Simulation summary

| compound | symmetry | system | method | remark | substitutional energy [eV] |
|---|---|---|---|---|---|
| La₄Ge₂As | I4̄2d, no. 122 | antimony on the arsenic site, 1-in-4 replacement | r²SCAN+SOC | doubtful: it includes the strain energy of another functional's geometry | 0.58 |
| In₂Al₂As₃Sb | P3m1, no. 156 | selenium on the antimony site, 1-in-4 replacement | HSE06 | doubtful | -0.05 |
| Ru₃CuAl₄ | Pmmm, no. 47 | lead on the aluminum site (next to 6 Al and 8 Ru), 1-in-16 replacement | r²SCAN+rVV10+SOC | doubtful: it includes the strain energy of another functional's geometry | 3.31 |
| Ba₂CuGa₇ | Cmm2, no. 35 | indium on the gallium site (site 2 of 5), 1-in-21 replacement | vdW-DF3-opt2 | doubtful: it includes the strain energy of another functional's geometry | 0.29 |
| LaCu₄P₃ | P4/mmm, no. 123 | arsenic on the phosphorus site (4-fold site), 1-in-12 replacement | r²SCAN+D4 | - | 0.25 |
| SrHfZr2N4 | R3m | Mo substituting for Zr (site 2 of 2), 1 in 8 | r²SCAN+SOC | doubtful: it includes the strain energy of another functional's geometry | 3.16 |
| TiNbWAl5 | P4/mmm | Ge substituting for Al (next to 6 Al, 2 Nb, 2 Ti and 2 W), 1 in 20 | r2SCAN | - | 0.70 |
| CaCuPtGe₂ | I4̄m2, no. 119 | strontium on the calcium site, 1-in-5 replacement | r2SCAN | - | 0.06 |
| TaWS₂Se₂ | P3m1, no. 156 | indium on the tungsten site, 1-in-4 replacement | MS0 | doubtful: it includes the strain energy of another functional's geometry | 4.03 |
| Ti₅Ta | P6̄2m, no. 189 | vanadium on the tantalum site, 1-in-6 replacement | SevenNet-l3i5 (machine-learned potential) | - | -0.11 |
| MoSTe | Pnma | Br substituting for S, 1 in 8 | PET-OMat-S+D3(BJ) (machine-learned potential) | - | 1.14 |
| Ba₂MgAu | R3m, no. 160 | lead on the magnesium site, 1-in-7 replacement | r²SCAN+SOC | - | -0.90 |